Simulation summary

(3OH + H2O)/AlN(0001) with one adsorbate on each top-layer Al, Al atom (bonded to 3 Cl, and to 3 O of the surface) of intact adsorbed AlCl3, adsorbed at a surface density of 1.00 × 10¹⁴ per cm²
functional: HSE06 ΔSCF on r2SCAN+rVV10 geometries
remark: not checked against measurements; the slab has an unscreened polarization field; the surface is metastable, as it has a lower form; a bond of the surface opens
Al 2p3/2 XPS peak shift in binding energy, referenced to Al with 3 bonded Cl neighbours in AlCl3 vapour: -3.36 eV

bare α-Al2O3(0001), surface Al atom (bonded to 3 O, and to Cl of the adsorbate; 0.4 Å above the adsorbate-free surface's top heavy atom; Al-O 1.72 to 1.75 Å, Al-adsorbate Cl 2.28 Å; one of 3 alike) beside the adsorbed product of the step SiCl3* → SiCl2* + Cl* (earlier: Si2Cl6 dissociates at its bond to SiCl3; SiCl3 = trichlorosilyl), coverage 0.73 per nm²
functional: r2SCAN ΔSCF on r2SCAN+rVV10 geometries
remark: its lab check passed, but had no case like this; the product may have lower forms
ΔE_B(Al 2p3/2) relative to the substrate line: -0.25 eV
Al 2p3/2 CLS in the initial-state approximation, relative to the substrate peak: -0.46 eV
final-state relaxation term in BE(Al 2p3/2) − BE(substrate Al 2p3/2): 0.21 eV